Calculated properties

A Zn atom (bonded to 4 O and 1 H; to 5 O without the defect; 1.94 Å from the defect) at an O vacancy holding one H (charge +1; as H on metal; the missing O was bonded to 1 In, 1 Ga and 2 Zn; nearest metals Ga at 1.9 Å, Zn at 2.3 Å, Zn at 2.4 Å, In at 2.5 Å and Zn at 3.2 Å) in am-InGaZnO4 was studied in r2SCAN (remark: not checked against measurements; a learned potential made the glass; without the cell's charged background, about 0.2 eV higher per unit of positive charge; with the core hole its sign may differ), where its initial-state contribution to the Zn 1s binding energy shift from the average over Zn atoms in the defect-free film equals 0.18 eV and its Zn 1s BE shift (initial state only, same atom, defective minus pristine) equals 0.10 eV.